First-principles data

[SevenNet-0 (machine-learned potential)] CuLi3F6 in R3: bulk modulus = 53 GPa
[r²SCAN] TaV3Co4Ge4 in P-1: formation energy = -0.3 eV/atom
[SevenNet-l3i5 (machine-learned potential)] CuAuF6 in R-3: elastic constant C44 = 17.23 GPa, Poisson's ratio (Hill average) = 0.278, longitudinal speed of sound in a polycrystal = 2.674 km/s, transverse speed of sound in a polycrystal = 1.483 km/s, elastic Debye temperature = 205.2 K
[PBEsol] NbNi8 in I4/mmm, +0.75% biaxial strain in the (100) plane: volume = 11 Å³/atom
[r2SCAN+rVV10] Sn2PtPdS6 in Cm: calculated smallest direct gap = 1.587 eV
[BLYP] In4RuIrBa2 in Amm2 (remark: doubtful: it includes the strain energy of another functional's geometry): formation energy = -0.3 eV/atom
[PBEsol] ZnCaSr4 in P4/mmm, -2.4% biaxial strain in the (001) plane: density of states within about 0.2 eV of the Fermi level = 1.094 states/eV per atom, energy relative to the unstrained cell = 4.113 meV/atom, mean in-plane stress, positive in tension = -0.721 GPa
[PBEsol] Mg2Pb3S5 in C2/m: hole mass (harmonic mean over directions) = 0.241 m_e
[PBEsol] Ti7Ag in Fm-3m: volume = 17 Å³/atom
[rev-vdW-DF2] LuHBrI in P-3m1: bulk modulus = 29 GPa
[PET-OMAD-S (machine-learned potential)] In2Au4Ca in I4/mmm: bulk modulus = 92 GPa
[MACE-MPA-0 (machine-learned potential)] K2BaIrO4 in I-4m2: formation energy = -1.7 eV/atom
[PBEsol] Co3TiB2 in P6/mmm: transverse speed of sound in a polycrystal = 4.514 km/s, elastic Debye temperature = 706.1 K
[PET-OMat-S (machine-learned potential)] In2Sc6N in Fm-3m (remark: without LO-TO splitting): highest zone-center phonon frequency = 440 cm-1
[PBEsol+DMFT] RuScSr2O6 in P-1, on the lattice of Sr2LaRuO6: largest lasting moment of a d shell in the paramagnet = 2.438 μB, largest instantaneous moment of a d shell = 2.744 μB
[LDA] monoclinic benzene (C6H6), at 1.5 GPa: calculated band gap = 3.8 eV
[MACE-MPA-0 (machine-learned potential)] OsCsBr6 in R-3m: formation energy = -0.8 eV/atom
[CHGNet 0.3.0 (machine-learned potential)] Al2Te3 in Imm2: shear modulus (Hill average) = 6.35 GPa, Young's modulus (Hill average) = 17.31 GPa, Poisson's ratio (Hill average) = 0.363, longitudinal speed of sound in a polycrystal = 2.601 km/s, transverse speed of sound in a polycrystal = 1.206 km/s, elastic Debye temperature = 125.8 K
[PET-OMat-S+D3(BJ) (machine-learned potential)] InGaPSb in P2221: volume = 27 Å³/atom
[PET-OMAD-S (machine-learned potential)] rock-salt BaO in Fm-3m: bulk modulus = 73 GPa; vs observed: bulk modulus 72 GPa (rock salt, 280 K, adiabatic, Hill average of single-crystal constants, ultrasonic pulse)
[optPBE-vdW] In3Ag2Ni in P3m1: density of states within about 0.2 eV of the Fermi level = 0.426 states/eV per atom
[BLYP] Zr4GaB in P4/mcc, on the lattice of Ta4GaB (remark: doubtful: the average over energy may be far from the value at the Fermi level itself, and can even change the other way): density of states within about 0.4 eV of the Fermi level = 0.833 states/eV per atom
[SevenNet-0 (machine-learned potential)] In4NAs3 in Pmm2, -0.75% biaxial strain in the (001) plane: energy relative to the unstrained cell = 0.520 meV/atom, mean in-plane stress, positive in tension = -0.431 GPa
[r²SCAN] SnHgCu2S2Se2 in Ama2: formation energy = -0.3 eV/atom